DFT results

r2SCAN + Boltzmann transport with electron-phonon scattering run on Zr₂NiP (P2₁/m, monoclinic), b is the shortest and c the longest lattice vector (remark: this method missed its lab check on Hall coefficients for a constant mean free path; so anisotropic that a polycrystal's value can lie far from the mean) finished: ordinary RH at 295 K (low-field limit, directional average, negative if electron-like) = 2.04 ×10⁻¹⁰ m³/C, Hall mobility μH limited by electron-phonon scattering (T = 295 K, from orientationally averaged quantities) = 4.7 cm² V⁻¹ s⁻¹
r2SCAN+rVV10//rev-vdW-DF2 run on CHCHCHCHCH(a) → CHCHCCHCH(a) + H(a) on the Ni(111) facet (remark: not checked against measurements) finished: ΔE_rxn (species adsorbed separately) = -0.29 eV